Computed values

PET-OMat-S (machine-learned potential) predicts that CrTiN2 (P4/mmm) has a formation energy from the elements of -1.10 eV/atom. DFT (PBE) gives Al1 In2 O6 Sc1 (P-6m2) a formation energy from the elements of -2.35 eV/atom. DFT (PBE) predicts that GeBiSbSe4 (I-4m2) (remark: doubtful: it includes the strain energy of another functional's geometry) has a formation energy from the elements of -0.18 eV/atom. r2SCAN meta-GGA gives Mo3 N6 Nb1 Zr2 (P3m1) a formation energy from the elements of -0.90 eV/atom. r2SCAN meta-GGA gives SnGeCO (R3m) (remark: doubtful: it includes the strain energy of another functional's geometry) a formation energy from the elements of 0.02 eV/atom. DFT (PBE) gives Mo1 N2 Ti1 (P-6m2) a formation energy from the elements of -1.03 eV/atom. MACE-MPA-0+D3(BJ) (machine-learned potential) predicts that a sheet of Bi3SbTe6 has a formation energy from the elements of -0.13 eV/atom. r2SCAN meta-GGA gives Re1 Te4 W1 (P-6m2) (remark: doubtful: it includes the strain energy of another functional's geometry) a formation energy from the elements of 0.02 eV/atom. DFT (PBEsol) gives Li2 Se2 Ta1 (P-4m2) a formation energy from the elements of -0.45 eV/atom. PET-OMat-S (machine-learned potential) gives Ag3 Co3 Sn2 (Pmm2) a formation energy from the elements of 0.23 eV/atom. r2SCAN meta-GGA gives Ge1 Si1 W1 (C2/m) a formation energy from the elements of -0.08 eV/atom. vdW-DF gives Cl1 K4 N1 (P-6m2) (remark: doubtful: it includes the strain energy of another functional's geometry) a formation energy from the elements of -0.47 eV/atom. PET-OMAD-S (machine-learned potential) gives Cu1 Li2 S2 (I-4) a formation energy from the elements of -0.79 eV/atom. DFT-LDA predicts that As1 B1 N2 (R3m) (remark: doubtful: it includes the strain energy of another functional's geometry) has a formation energy from the elements of -0.27 eV/atom. DFT (PBEsol) predicts that LuInSi2O7 (C2) (remark: doubtful: it includes the strain energy of another functional's geometry) has a formation energy from the elements of -2.74 eV/atom. r2SCAN+rVV10 gives VSSe (P-3m1) (remark: doubtful: it includes the strain energy of another functional's geometry) a formation energy from the elements of -0.97 eV/atom.